Computed values

Formula & Symmetry & Method & Remark & ΔH_f [eV per atom] \\
\hline
Cu2Pt3 & No. 83 & HSE06 & doubtful: it includes the strain energy of another functional's geometry & -0.2 \\
CdPb5S6 & No. 164 & MS-PBEl & doubtful: it includes the strain energy of another functional's geometry & -0.4 \\
InGa2Te4 & I-42m & r2SCAN+SOC & doubtful: it includes the strain energy of another functional's geometry & -0.3 \\
In4P2AsSb & No. 156 & PBEsol & - & -0.1 \\
GaAl3Mg4S10 & No. 8 & r2SCAN+D3(BJ) & - & -1.5 \\
In2Pt2Sr & No. 11 & OFR2 & doubtful: it includes the strain energy of another functional's geometry & -0.7 \\
W5Sc & No. 12 & PET-OMat-S (machine-learned potential) & - & 0.1 \\
MoW2Nb2 & No. 42 & PET-OMAD-S (machine-learned potential) & - & 0.0 \\
In3Pt2RhMg3 & No. 189 & r²SCAN & doubtful: it includes the strain energy of another functional's geometry & -0.6 \\
ZnRh2Ca2 & No. 15 & HSE06 & doubtful: it includes the strain energy of another functional's geometry & -0.5 \\
Zn5MgS2Se4 & No. 8 & PET-OMAD-S (machine-learned potential) & - & -0.8 \\
GaCd2AgTe4 & No. 6 & PET-MAD-S 1.6 (machine-learned potential) & - & -0.4 \\
MoZnN2 & No. 186 & HSE06 & doubtful: it includes the strain energy of another functional's geometry & -0.3 \\
CoMgAs & No. 62 & r2SCAN-L & doubtful: it includes the strain energy of another functional's geometry & -0.4 \\
half-Heusler BiPtCe & - & r²SCAN & - & -1.1 \\
NiCo5V2 & No. 139 & SevenNet-l3i5 (machine-learned potential) & - & -0.2 \\
Nb2Co2GaSb & I-42d & r2SCAN+rVV10 & - & -0.4 \\
CoTeS & No. 156 & rMS-RPBEl & doubtful: it includes the strain energy of another functional's geometry & -0.2 \\
Y4N2Te3 & No. 12 & PBEsol & - & -1.6 \\
Cu4AlTa & No. 216 & PBEsol & - & 0.0 \\
AuPd4Nb5 & No. 123 & r²SCAN & - & -0.3 \\
ZnPt5Rh4 & No. 123 & r²SCAN & doubtful: it includes the strain energy of another functional's geometry & -0.1 \\
Sn2Sr2Se3S & No. 8 & PBEsol & - & -1.3 \\
MoAg2Br6 & No. 148 & rVV10 & - & -0.7 \\